Computed values

r2SCAN+rVV10//rev-vdW-DF2 run on conversion of adsorbed CH3C(O)O and adsorbed oxygen into adsorbed CH2C(O)O and adsorbed OH on Mo(110) (remark: the same calculation in rev-vdW-DF2 missed its lab check) finished: E_act vs. separately adsorbed reactants = 1.40 eV
rev-vdW-DF2 run on conversion of adsorbed CH2CO and adsorbed oxygen into adsorbed CHCO and adsorbed OH on Ru(10-11) (remark: this method missed its lab check) finished: E_act vs. separately adsorbed reactants = 1.44 eV